{"compound": "O2SrV", "space_group": "C2/m, no. 12", "method": "PBEsol+DMFT", "largest long-lived d-shell local moment in the paramagnetic state [μ_B]": 2.890, "largest instantaneous d-shell magnetic moment [μ_B]": 2.979}
{"compound": "Ca2Co3FeP2Si2", "space_group": "C2, no. 5", "system": "-2.4% biaxial strain in the (001) plane", "method": "PBEsol+DMFT", "largest long-lived d-shell local moment in the paramagnetic state [μ_B]": 0.167, "largest instantaneous d-shell magnetic moment [μ_B]": 1.655, "mass enhancement m*/m": 1.279}
{"compound": "BaBr6CsKMn", "space_group": "P3m1, no. 156", "method": "PBEsol+DMFT", "largest long-lived d-shell local moment in the paramagnetic state [μ_B]": 4.876, "largest instantaneous d-shell magnetic moment [μ_B]": 4.888}
{"compound": "Lu3ScTi2Co6", "space_group": "Cm", "method": "PBEsol+DMFT", "largest long-lived d-shell local moment in the paramagnetic state [μ_B]": 0.334, "largest instantaneous d-shell magnetic moment [μ_B]": 1.604, "mass enhancement m*/m": 1.545}
{"compound": "AuNi2W", "space_group": "P4/mmm, no. 123", "system": "on the lattice of WNi2Cu", "method": "PBEsol+DMFT", "largest long-lived d-shell local moment in the paramagnetic state [μ_B]": 0.047, "largest instantaneous d-shell magnetic moment [μ_B]": 1.015, "mass enhancement m*/m": 1.175}
{"compound": "Au5Ti", "space_group": "P-62m, no. 189", "method": "PBEsol+DMFT", "largest long-lived d-shell local moment in the paramagnetic state [μ_B]": 0.333, "largest instantaneous d-shell magnetic moment [μ_B]": 1.680, "mass enhancement m*/m": 1.199}
{"compound": "L12 TiIr3", "space_group": "Pm-3m", "method": "PBEsol+DMFT", "largest long-lived d-shell local moment in the paramagnetic state [μ_B]": 0.000, "largest instantaneous d-shell magnetic moment [μ_B]": 1.565, "mass enhancement m*/m": 1.015}
{"compound": "AsRuTa", "space_group": "F-43m, no. 216", "system": "-1.5% biaxial strain in the (111) plane", "method": "PBEsol+DMFT", "largest long-lived d-shell local moment in the paramagnetic state [μ_B]": 0.062, "largest instantaneous d-shell magnetic moment [μ_B]": 1.449}
{"compound": "Al3Fe2Mn", "space_group": "Cmmm, no. 65", "method": "PBEsol+DMFT", "largest long-lived d-shell local moment in the paramagnetic state [μ_B]": 2.653, "largest instantaneous d-shell magnetic moment [μ_B]": 3.031}
{"compound": "VW2CN2", "space_group": "C2", "system": "at 5 GPa", "method": "PBEsol+DMFT", "largest long-lived d-shell local moment in the paramagnetic state [μ_B]": 0.121, "largest instantaneous d-shell magnetic moment [μ_B]": 1.698, "mass enhancement m*/m": 1.127}
{"compound": "HfNi5", "space_group": "Cmmm", "method": "PBEsol+DMFT", "largest long-lived d-shell local moment in the paramagnetic state [μ_B]": 0.150, "largest instantaneous d-shell magnetic moment [μ_B]": 1.020, "mass enhancement m*/m": 1.603}
{"compound": "Co2Mo", "space_group": "Immm, no. 71", "method": "PBEsol+DMFT", "largest long-lived d-shell local moment in the paramagnetic state [μ_B]": 0.344, "largest instantaneous d-shell magnetic moment [μ_B]": 1.754, "mass enhancement m*/m": 1.585}
{"compound": "Mn4Al4SiGe3", "space_group": "I4mm", "method": "PBEsol+DMFT", "largest long-lived d-shell local moment in the paramagnetic state [μ_B]": 2.034, "largest instantaneous d-shell magnetic moment [μ_B]": 2.632}
{"compound": "Ag2Al6Fe3Mn", "space_group": "I4mm, no. 107", "method": "PBEsol+DMFT", "largest long-lived d-shell local moment in the paramagnetic state [μ_B]": 2.246, "largest instantaneous d-shell magnetic moment [μ_B]": 2.699}
{"compound": "Fe5Hf", "space_group": "F-43m, no. 216", "system": "at 5 GPa", "method": "PBEsol+DMFT", "largest long-lived d-shell local moment in the paramagnetic state [μ_B]": 2.437, "largest instantaneous d-shell magnetic moment [μ_B]": 2.715}
{"compound": "NbVAg8", "space_group": "Cmmm", "method": "PBEsol+DMFT", "largest long-lived d-shell local moment in the paramagnetic state [μ_B]": 1.053, "largest instantaneous d-shell magnetic moment [μ_B]": 2.257, "mass enhancement m*/m": 1.475}
{"compound": "InMnPd2", "space_group": "Fm-3m, no. 225", "method": "PBEsol+DMFT", "largest long-lived d-shell local moment in the paramagnetic state [μ_B]": 4.015, "largest instantaneous d-shell magnetic moment [μ_B]": 4.092}
{"compound": "Al4NiZn3", "space_group": "P4/mmm, no. 123", "method": "PBEsol+DMFT", "largest long-lived d-shell local moment in the paramagnetic state [μ_B]": 0.036, "largest instantaneous d-shell magnetic moment [μ_B]": 0.909, "mass enhancement m*/m": 1.032}
{"compound": "TiNbO4", "space_group": "I-4m2", "system": "-1% uniaxial strain along [001]", "method": "PBEsol+DMFT", "largest long-lived d-shell local moment in the paramagnetic state [μ_B]": 0.720, "largest instantaneous d-shell magnetic moment [μ_B]": 1.346, "mass enhancement m*/m": 2.840}
{"compound": "BCTi", "space_group": "P6_3/mmc, no. 194", "system": "on the lattice of ScBC", "method": "PBEsol+DMFT", "largest long-lived d-shell local moment in the paramagnetic state [μ_B]": 0.218, "largest instantaneous d-shell magnetic moment [μ_B]": 1.562, "mass enhancement m*/m": 1.236}
{"compound": "NNiSi2SrZn", "space_group": "F222, no. 22", "method": "PBEsol+DMFT", "largest long-lived d-shell local moment in the paramagnetic state [μ_B]": 0.053, "largest instantaneous d-shell magnetic moment [μ_B]": 0.961, "mass enhancement m*/m": 1.116}
{"compound": "La2NiO6Zn", "space_group": "R-3, no. 148", "method": "PBEsol+DMFT", "largest long-lived d-shell local moment in the paramagnetic state [μ_B]": 0.000, "largest instantaneous d-shell magnetic moment [μ_B]": 1.182}
{"compound": "Cr3Si-type Mo3Sn", "method": "PBEsol+DMFT", "largest long-lived d-shell local moment in the paramagnetic state [μ_B]": 0.124, "largest instantaneous d-shell magnetic moment [μ_B]": 1.768, "mass enhancement m*/m": 1.121}
{"compound": "Co2SrZr", "space_group": "P4/mmm, no. 123", "system": "on the lattice of CaZrCo2", "method": "PBEsol+DMFT", "largest long-lived d-shell local moment in the paramagnetic state [μ_B]": 0.337, "largest instantaneous d-shell magnetic moment [μ_B]": 1.412, "mass enhancement m*/m": 1.677}